Q: What does r2SCAN on HSE06 geometries give for the H–N complex (H_i–N_O) in A-La2O3 (charge -1, spin 1/2, on the O site with 6 La at a mean 2.73 Å, about C3v symmetry, nucleus: La with 6 O at 2.36 to 2.78 Å, 1 H at 2.38 Å and 1 N at 2.83 Å, 2.38 Å from the atom with the most spin, mean of 3 alike) (remark: hardly checked against measurements for such a metal; this charge is never the stable one; the orbital term is left out, and may be large; the isotropic part lacks core polarization)?
A: The isotropic hyperfine constant a_iso of ¹³⁹La is -10.1 MHz and the anisotropic ¹³⁹La hyperfine coupling constant b (A∥ = a + 2b) is 4.90 MHz.

Q: What does DD-PBE0 on HSE06 geometries give for Cl on O's site next to La on Zr's site in monoclinic ZrO2 in P21/c (charge -1, spin 1/2, on the O site with 3 Zr at a mean 2.09 Å, about C1 symmetry, nucleus: La with 6 O at 2.24 to 2.47 Å and 1 Cl at 2.78 Å, part of the defect, 3.66 Å from the atom with the most spin) (remark: hardly checked against measurements for such a metal; the isotropic part lacks core polarization)?
A: The isotropic hyperfine constant a_iso of ¹³⁹La is -2.62 MHz and the anisotropic ¹³⁹La hyperfine coupling constant b (A∥ = a + 2b) is 0.68 MHz.